DFT results

GdV6Sn6 (P6/mmm, no. 191)
functional: r2SCAN
volume dependence of the magnetic moment, ∂ln m/∂ln V: 2.01
bulk modulus: 87.4 GPa

CeTm4N5 (I4/m, no. 87)
functional: r2SCAN
V/N: 14.2 Å^3/atom

Bi2Pd(SeO3)4 (P21/c, no. 14)
functional: r2SCAN
mean Bader charge on bismuth atoms: 2.12 e
mean Bader charge on palladium atoms: 0.95 e
mean Bader charge on selenium atoms: 2.07 e
mean Bader charge on oxygen atoms: -1.12 e

C16H22O2 (P-1, no. 2)
functional: HSE06
computed bandgap energy: 5.16 eV

NpPo (R-3m, no. 166)
functional: r²SCAN+rVV10
E_form: -0.85 eV atom⁻¹

SrHfV2O8 (C2/m, no. 12)
functional: r2SCAN
non-SOC r2SCAN band gap: 3.47 eV

Tb2InGe2 (P4/mbm, no. 127)
functional: r2SCAN
magnitude of the Ge quadrupole coupling constant: 54.1 MHz
maximum germanium nuclear quadrupole resonance (NQR) frequency: 9.00 MHz

Fr3LaBr6 (P42/m, no. 84)
functional: r²SCAN+rVV10
mean Bader charge on francium atoms: 0.86 e
mean Bader charge on lanthanum atoms: 2.00 e
mean Bader charge on bromine atoms: -0.76 e